* amorphous InGaZnO4 (cooled at 270 K/ps), In atom (bonded to 5 O; 2.71 Å from the defect) at an O vacancy holding two H (charge +2; as one H on metal and a hydroxyl; the missing O was bonded to 2 In, 1 Ga and 1 Zn; nearest metals Ga at 1.7 Å, Zn at 2.2 Å, In at 2.3 Å, In at 2.3 Å and In at 3.7 Å): r²SCAN (remark: not checked against measurements; a learned potential made the glass; without the cell's charged background, about 0.2 eV higher per unit of positive charge; with the core hole its sign may differ) initial-state In 1s binding energy relative to the average for indium in the defect-free film 0.30 eV, In 1s binding energy shift in the initial-state approximation, relative to the same atom without the defect 0.36 eV